Calculations on alpha-AlF3 in R-3c (+2.25% shear strain between [1-100] and [11-20]) with optB88-vdW yield an E$_{strained}$ − E$_{unstrained}$ of 1.241 meV per atom and a shear stress component of 1.648 GPa.

With rigid-ion Morse (force field), we obtain for rutile TiO$_{2}$ in P4$_{2}$/mnm (-0.75% biaxial strain in the (100) plane) an E$_{strained}$ − E$_{unstrained}$ of 1.545 meV per atom and a mean in-plane normal stress in the tension-positive convention of -3.175 GPa.